Compound; Symmetry; System; Functional; Remark; Result
H-terminated Si(111) (one H per surface Si atom); -; etch step H2O2(g) → H2O (near the surface, with no covalent bond to it) + O (on a further Si), with the surface's Si-Si parted, and Si-H formed (the first reaction of H2O2 near the Si-Si back bond of (*Si)3Si(OH)), A_cell = 1.15 nm²; r2SCAN+rVV10; -; "change in outward dipole moment per cell from the initial surface to the transition state -0.18 e Å; change in outward dipole moment per cell from the initial surface to the adsorbed products -0.29 e Å"
α-quartz SiO₂; -; zirconium–oxygen complex (Zr_Si–Oᵢ), net spin moment: 2 μB for charge +2, 1 μB for charge +1; r²SCAN; "it has rearranged away from the named sites; from an extrapolated curve; such values missed their lab check"; E(q = +2, R_eq of q = +1) − E(q = +2, R_eq of q = +2) 1.74 eV
gaseous Hf(NHMe)4; -; name: tetrakis(methylamido)hafnium; binary-encounter-Bethe (BEB) theory on G0W0 levels//ωB97X-D3(BJ); not checked against measurements; "total electron-impact ionization cross section at 10 eV 0.987 Å²; total electron-impact ionization cross section at 12 eV 2.50 Å²; total electron-impact ionization cross section at 15 eV 5.59 Å²; total electron-impact ionization cross section at 20 eV 12.0 Å²; total electron-impact ionization cross section at 30 eV 20.7 Å²; total electron-impact ionization cross section at 50 eV 27.7 Å²"
the reaction cyclo[CH2CH2CH2CHCH]* → cyclo[CH2CH2CHCHCH]* + H* on Al-terminated Ni2Al3(10-11); -; -; r2SCAN+rVV10//rev-vdW-DF2; not checked against measurements; reaction energy with each species adsorbed separately -0.01 eV
substitutional W on an Ga site with added H near the amorphous SiO₂/amorphous InGaZnO₄ interface; -; z = 0.3 Å into amorphous InGaZnO₄, with z = 0 at interface 1; TASK; "one site in one model; a metastable level in HSE06; the glass itself may hold the carrier; the passivant doesn't stay bonded at the defect; includes a wider rearrangement of the stack; not checked against measurements"; (+1/0) charge transition level above the a-InGaZnO₄ VBM 2.38 eV
In-substituted ZnSe (F-43m, 1.56% In occupancy on the Zn site, 3.4×10²⁰ cm⁻³); -; neutral dopants in a periodic supercell, undoped r2SCAN lattice parameters, without SOC; LAK on r2SCAN geometries; "not checked against measurements; its carriers are neither clearly free nor bound"; "dopant-induced energy shift of the lowest level arising from conduction-band-edge splitting in the majority-spin channel -0.118 eV; majority-spin spectral weight of the lowest CBM sublevel 86 %; energy change from undoped to doped crystal for the second-lowest majority-spin sublevel of the conduction band minimum 0.431 eV; majority-spin spectral weight of the second-lowest level of the split bottom of the conduction band 13 %"
amorphous HfO₂ bearing 6.7 fluorine atoms per square nanometer; -; F atom (bonded to C, and to Hf of the surface) of intact adsorbed CHF3, adsorption density 0.84 nm⁻²; r2SCAN ΔSCF on r2SCAN+rVV10 geometries; "its lab check passed, but had no case like this; one small patch, and a learned potential made the glass; the surface is metastable, as it has a lower form"; F 1s binding energy (referenced to the vacuum level of the adsorbate-free surface, calibrated to one measured line) 694.27 eV
Cu(111) (clean surface); -; "C atom (bonded to 3 H and C; 6.6 Å above the adsorbate-free surface's top heavy atom) of intact adsorbed Si(OEt)4, adsorption density 0.67 nm⁻²"; PBEsol ΔSCF on r2SCAN+rVV10 geometries; "its lab check passed, but had no case like this; a charge-transfer final state, so the main line may lie higher"; binding energy of the C 1s photoemission line (zero at the Fermi level, calibrated using one measured line) 286.36 eV
PbZr₀.₅Ti₀.₅O₃(001) thin-film capacitor (polar tetragonal P4mm phase) with TiN(001) electrodes at zero bias (short circuit); -; 17 cation planes thick, ending in (Zr,Ti)O2, ordered alloy, rock-salt TiN strained to fit the film, abrupt single-domain model, planes counted from the interface that the polarization points away from; r2SCAN+rVV10; "not checked against measurements; the electrode is strained by up to 5.5%"; "out-of-plane polar cation–anion displacement δ_z in cation plane 7 0.34 Å; out-of-plane polar cation–anion displacement δ_z in cation plane 8 0.45 Å; out-of-plane polar cation–anion displacement δ_z in cation plane 9 0.34 Å; out-of-plane polar cation–anion displacement δ_z in cation plane 10 0.45 Å; out-of-plane polar cation–anion displacement δ_z in cation plane 11 0.33 Å; out-of-plane polar cation–anion displacement δ_z in cation plane 12 0.44 Å"
amorphous indium zinc oxide with an atomic In:Zn ratio of 1:2; -; "Zn atom (neighbours O at 1.97, 1.98, 1.98 and 2.01 Å; nearest metal Zn at 2.90 Å; 3.42 Å from the defect) at interstitial H (charge +1; as a hydroxyl; nearest metals Zn at 2.3 Å, In at 2.5 Å, In at 2.6 Å, In at 2.8 Å and In at 2.9 Å)"; HSE06 on r2SCAN geometries; "such values missed their lab check; a learned potential made the glass"; "nuclear quadrupole coupling constant C_Q of ⁶⁷Zn 8.5 MHz; quadrupole asymmetry parameter η 0.76"
amorphous indium zinc oxide with an atomic In:Zn ratio of 5:1; -; "O atom (bonded to 4 In; 2.70 Å from the defect) at an O vacancy holding one H (charge +1; as H on metal; the missing O was bonded to 4 In; nearest metals In at 2.0 Å, In at 2.3 Å, In at 2.5 Å, In at 2.9 Å and Zn at 3.4 Å)"; r²SCAN; "such values missed their lab check; a learned potential made the glass"; "C_Q (e²qQ/h) of ¹⁷O 4.08 MHz; quadrupole asymmetry parameter η 0.36"
Al substituting for Si at the coincidence interface of Si-terminated NiSi2(111) with Si-terminated 3C-SiC(111); -; one solute atom per 1.13 nm², matched at 9:13 surface cells, rotated by 13.9°, SiC strained by 2.9% and 2.9%; PBEsol; "not checked against measurements; an idealized interface, with no sites tried inside the SiC"; minimum segregation energy over all sites, relative to a substitutional site in bulk NiSi₂ (negative if bound) 0.13 eV
decomposition of SiHCl₃* to SiCl₃* + H* over silicon-terminated Mo₃Si(110) with preadsorbed nitrogen (11.8 atoms/nm²); -; slab cell with a surface area of 1.35 nm²; optB88-vdW//rev-vdW-DF2; "the same calculation in rev-vdW-DF2 missed its lab check on clean surfaces' barriers; the surface itself rearranges; the layer rearranges into a lower form than its reference; the layer rearranges into a higher form than its reference, and a lower one may exist; the layer has a lower arrangement that the search missed; counts from the reactant's rearranged layer; may include a further rebuilding of the surface"; E_a,rev (from separately adsorbed products) 2.10 eV
monoclinic ZrO₂; -; lanthanum–tantalum complex (La_Zr–Ta_Zr), charge -1, spin 1/2, about C1 symmetry, nucleus: Zr with 7 O at 2.05 to 2.27 Å, 3.41 Å from the atom with the most spin; DD-PBE0 on HSE06 geometries; "hardly checked against measurements for such a metal; the isotropic part lacks core polarization"; anisotropic component (A∥ − A_iso)/2 of the ⁹¹Zr hyperfine tensor 0.60 MHz
(OH + H)/Si₀.₅Ge₀.₅(100) (Si–OH and Ge–H on each dimer, alternate sides of the row); -; N atom (bonded to 2 C and Hf, and to Si of the surface) of intact adsorbed Hf(NMe2)4, adsorption density 0.82 nm⁻²; r2SCAN ΔSCF on r2SCAN+rVV10 geometries; "not checked against measurements; one random arrangement of the alloy; at best metastable, as a reacted form is lower"; "N 1s core-electron binding energy shift (ΔCEBE) relative to N coordinated by 2 C and one Hf in the free TDMAH molecule 0.52 eV; initial-state term of ΔE_B(N 1s), referenced to N coordinated to 2 C and Hf in the free Hf(NMe₂)₄ molecule 2.13 eV; part of the N 1s core-level shift arising from screening of the core hole, referenced to N bonded to 2 C and Hf in tetrakis(dimethylamino)hafnium vapor -1.61 eV"
β-Si3N4; P63/m; C on Si's site next to Hf on Si's site, charge -3, spin 1/2, about C1 symmetry, nucleus: N with 1 C at 1.42 Å and 2 Si at 1.70 to 1.72 Å, 1.42 Å from the atom with the most spin; DD-PBE0 on HSE06 geometries; -; "isotropic hyperfine parameter A_iso of ¹⁴N 4.72 MHz; ¹⁴N dipolar HFCC A_dip (A∥ = A_iso + 2A_dip) 2.29 MHz; ¹⁴N nuclear quadrupole coupling constant -2.81 MHz; atomic spin population (Voronoi partitioning) 0.049 electrons"
O interstitial at SiO₂/polar Al₀.₂₅Ga₀.₇₅N interfaces; -; 0.3 Å into the amorphous SiO2 from interface 2, the N face, (000-1), of Al0.25Ga0.75N against SiO2, bonded to 1 Ga + 1 O + 1 Si at charge +2, bonded to 1 Ga + 1 Si at charge -2; HSE06; "one site in one model; one charge is only metastable; the defect moves or rebonds away from this site; this method missed its lab check"; "thermodynamic charge-state transition energy (+2/+1) from the valence band top of Al₀.₂₅Ga₀.₇₅N -0.34 eV; conduction band minimum of Al₀.₂₅Ga₀.₇₅N minus the (+2/+1) charge transition level 4.06 eV; (+2/+1) charge transition level above the a-SiO₂ VBM 0.51 eV; E_C − E_t (+2/+1, a-SiO₂) 6.96 eV"
pristine InP(110); -; "reaction H2O(g) → OH* + H* (dissociative adsorption; OH goes to the In atom and H to the P atom) at two bonded surface atoms (bare In and bare P), A_cell = 1.47 nm²"; RPBE//r2SCAN+rVV10; r2SCAN+rVV10 missed its lab check on barriers; "energy barrier relative to the adsorbed reactants 1.39 eV; ΔE‡ relative to separated reactants 0.90 eV; E_a,rev from an intermediate 0.18 eV"
the gas-phase protolysis SiF2(CH3)(N(CH3)2) + HF → SiF3N(CH3)2 + CH4; -; -; ωB97M-V//ωB97X-D3(BJ); this method missed its lab check on activation energies; enthalpy barrier at 298 K with respect to the free reactants on the singlet potential energy surface 124.9 kJ mol⁻¹
Ge(100) 2×1 with both atoms of every dimer bearing one H, and Br in place of 3.1 H per nm²; -; reaction H(surface) + HBr(g) → Br(surface) + H2(g), 1.28 nm² slab cell; RPA@PBEsol//r2SCAN+rVV10; r2SCAN+rVV10 missed its lab check on metals; average reaction energy from zero to this coverage -0.86 eV
isolated Re⁰–Os⁰ atom pair; -; lowest state found, impact parameter b = 0, vs. E_cm; scalar-relativistic r2SCAN; "not checked against measurements; lacks spin-orbit coupling, which matters here"; "minimum internuclear distance at a collision energy of 1 eV 1.710 Å; minimum internuclear distance at a collision energy of 3 eV 1.667 Å; minimum internuclear distance at a collision energy of 10 eV 1.565 Å; minimum internuclear distance at a collision energy of 30 eV 1.414 Å; minimum internuclear distance at a collision energy of 100 eV 1.202 Å"
single interstitial Bi atom in a-Ta₅₀N₃₂O₁₈; -; inserted into the largest voids, then relaxed, average over sites; RPBE on r2SCAN geometries; "not checked against measurements; a learned potential made the glass"; dissolution energy relative to bulk Bi 2.57 eV
an intermediate of the gas-phase oxidative addition Rh(Me-amd)(CO) + H2S → RhH(Me-amd)(SH)(CO); -; "singlet, with both the old and the new bonds; Me-amd: N,N'-dimethylacetamidinate"; r2SCAN-D4//ωB97X-D3(BJ); not checked against measurements; ΔH_298 with respect to the isolated reactants -128.4 kJ mol⁻¹
amorphous gallium zinc oxide with an atomic Ga:Zn ratio of 2:1; -; O atom (bonded to 2 Ga and 3 Zn at 1.93 to 2.30 Å), pristine, quenched model 8; LAK on r2SCAN geometries; "such values missed their lab check; a learned potential made the glass"; C_Q (e²qQ/h) of ¹⁷O 1.89 MHz
clean α-Al₂O₃(0001) surface with an adsorbed Nb_4 cluster; -; most stable structure located, not reacted with the substrate; rev-vdW-DF2; "the same calculation in r2SCAN+rVV10 missed its lab check; the program warned about an electronic state; the flat form isn't level"; average energy per atom needed to remove all atoms of the cluster from the surface to vacuum as free atoms 5.23 eV
alpha-GaN; -; zinc–vacancy complex (Zn_Ga–v_N), net spin moment: 0 μB for charge +2, 1 μB for charge +1; r²SCAN; "one charge is never the lowest (negative U); such values missed their lab check"; FWHM at 0 K of the luminescence from electron capture by a centre of charge +2 0.40 eV
4H-SiC; -; boron–magnesium complex (B_C–Mg_Si), on the hexagonal site of Si and the quasi-cubic site of C, magnetic moment 2 μB at charge +1 and 1 μB at charge 0, metastable configuration at charge +1; HSE06 + one-dimensional multiphonon theory; "one charge is never the lowest (negative U); such values missed their lab check badly, and real capture can be far faster"; "σ_p (direct multiphonon, 300 K, q = 0) 5.6e-15 cm²; σ_p (direct multiphonon, 150 K, q = 0) 8.2e-15 cm²; σ_p (direct multiphonon, 450 K, q = 0) 4.3e-15 cm²; direct multiphonon hole capture coefficient at 300 K for the defect in charge state 0 5.1e-08 cm³/s; E_a(σ_p) near 300 K, q = 0 before capture -0.02 eV"
Ru2Al3; I4/mmm; C migration by the interstitial mechanism, at the highest saddle for diffusion along [001], C next to 2 Ru and 2 Al; r²SCAN; -; "d_min(C-Ru) 1.82 Å; d_min(C-Al) 1.98 Å; distance between the C atom and the closest Al site of the perfect lattice 1.65 Å; carbon hopping distance 1.56 Å"
bulk NiF₂ crystal; P42/mnm; etch reaction NiF2(s) + 2 H2(g) → NiH2(g) + 2 HF(g); rev-vdW-DF2//r2SCAN+rVV10; "only r2SCAN+rVV10 has a lab check's verdict; another spin state is close in energy"; total reaction energy per atom removed 4.36 eV
OsSi; #221; suspended (111)-oriented film, 2.97 nm in thickness,, 35 atomic layers, symmetric Si termination; PBEsol on rescaled r2SCAN geometries; -; g(E_F), electronic density of states per atom at the Fermi level 0.188 states/(eV atom)
tetragonal SrTiO₃; #140; cadmium atom occupying a titanium lattice site, net spin moment: 0 μB for charge 0, 1 μB for charge -1; HSE06; "one charge is never the lowest (negative U); one vibration describes it poorly; depends on the cell's size; may include a distortion of the host itself; from an extrapolated curve; such barriers missed their lab check, and real ones can be far lower"; "Marcus barrier for conduction-band electron capture by the 0 charge state 0.10 eV; classical activation energy for hole capture at charge -1, from the CC diagram 0.28 eV; E_b (Marcus), hole capture, q = -1 0.29 eV"
amorphous gallium zinc oxide with an atomic Ga:Zn ratio of 1:2; -; "Zn atom (bonded to 4 O; 3.60 Å from the defect) at interstitial H (charge +1; as a hydroxyl; nearest metals Ga at 2.2 Å, Ga at 2.4 Å, Zn at 2.5 Å, Zn at 2.7 Å and Zn at 2.9 Å)"; HSE06 on r2SCAN geometries; "such values missed their lab check; a learned potential made the glass"; nuclear quadrupole coupling constant C_Q of ⁶⁷Zn 27.3 MHz